{"compound": "wurtzite GaN", "space_group": "P63mc, No. 186", "system": "Cl interstitial, net charge +1 e", "method": "PBEsol", "on-site force constant of Cl (softest direction) [eV/Å²]": 3.7, "on-site force constant of Cl (intermediate direction) [eV/Å²]": 15.5, "on-site force constant of Cl (stiffest direction) [eV/Å²]": 34.8}